DFT results

monoclinic Sm2(CN2)3 in C2/m by optB86b-vdW -> cell volume per atom 13.5 A^3/atom
orthorhombic Zr2CuGe4 in Cmcm, (171) facet by DFT (r2SCAN) -> E_vac − E_F 4.40 eV
orthorhombic BaAg3Al5 in Cmcm by DFT (r2SCAN) -> formation enthalpy -0.19 eV per atom
monoclinic CaGa2S4 in P21/c, (102) facet by DFT (r2SCAN) (remark: perhaps lowered by a distortion) -> surface energy γ 0.59 J/m2